* B4 zinc(II) oxide, Cu$_{Zn}$, charge 0, spin 1/2, about Cs symmetry, nucleus: Zn with 4 O at 1.96 to 1.99 Å, 3.17 Å from the atom with the most spin: r2SCAN on HSE06 geometries (remark: its structure isn't quite that of the measured centre) ⁶⁷Zn electric quadrupole coupling e²qQ/h -4.28 MHz, N↑ − N↓ in the atom's Voronoi cell 0.003 electrons
* IGZO (InGaZnO$_4$) [P2/m], N$_{O}$–Li$_{Zn}$, Ga and Zn ordered in rows, charge +3, spin 1/2, on the O site with 2 Ga and 2 Zn at a mean 1.99 Å, about C1 symmetry, nucleus: Zn with 4 O at 1.93 to 2.16 Å, 3.01 Å from the atom with the most spin: HSE06 ⁶⁷Zn electric quadrupole coupling e²qQ/h 49.5 MHz, EFG asymmetry (V$_{xx}$ − V$_{yy}$)/V$_{zz}$ 0.15, N↑ − N↓ in the atom's Voronoi cell 0.002 electrons, atomic d spin population ρ$_d$ (PAW sphere) 0.001 electrons